Crystal  Symmetry  Functional  Result
Cl12Cs4InSb  P4/mmm  r2SCAN+rVV10  m* of holes parallel to the (001) plane 1.7 m₀
ThPaV2O8  I-4  r2SCAN+U  m* of holes parallel to the (001) plane 11 m₀; effective mass of holes in the c direction 20 m₀
zirconyl sulfate  C2/c  r2SCAN  mh* along [10−1] 1.9 m₀; m*h,b 34 m₀
LiBaSbCl6  P312  r2SCAN+rVV10  m* of holes parallel to the (001) plane 10 m₀; effective mass of holes in the c direction 2.9 m₀
F5HgSc  Immm  r2SCAN+rVV10  effective mass of holes in the c direction 0.79 m₀; a-axis hole effective mass 2.3 m₀
NaCl·2H2O  P21/c  r2SCAN+rVV10  mh* along [101] 14 m₀; m*h,b 15 m₀; effective hole mass 2° away from the [10−1] direction 31 m₀
chromium(III) sulfide  P-3  r2SCAN  m* of holes parallel to the (001) plane 2.0 m₀; effective mass of holes in the c direction 1.2 m₀
C12H16CuN2O8  P-1  r2SCAN+rVV10  effective hole mass 17° away from the [110] direction 9.6 m₀; hole band mass in a direction inclined at 16° to [100] 32 m₀